Crystal; Symmetry; System; Functional; Result
AlSI; Pca21; -; r2SCAN; "density 3.16 g/cm³; energy above competing phases -27 meV/atom; cohesive energy 3.66 eV/atom"
In₂O₃ (indium oxide); Ima2; (312) facet; r2SCAN; surface energy 1.16 J/m²